Computed values

kesterite-type Cu2ZnSnSe4, pressure: 1.5 GPa
functional: evGW0@r2SCAN
calculated direct gap Eg,dir: 0.294 eV
lab value: Cu2ZnSnSe4 (kesterite, I-4) at ambient pressure: band gap = 1.05 eV (direct, at zone centre, diffuse reflectance and transmission)

β-Bi2Ti4O11, (001) biaxial strain, ε∥ = +2%, ε⊥ = 0
functional: DD-r2SCANH
calculated band gap: 3.8 eV
lab value: unstrained Bi2Ti4O11 (monoclinic, C2/c): optical gap = 3.24 eV (powder, UV-Vis diffuse reflectance)

Rb2InLaS4 (P2/m, No. 10)
functional: SCAN
me*: 0.27 m_0

InGa6P7 (R3m, No. 160), (0001) biaxial strain, ε = +1%
functional: LDA
calculated direct gap Eg,dir: 0.970 eV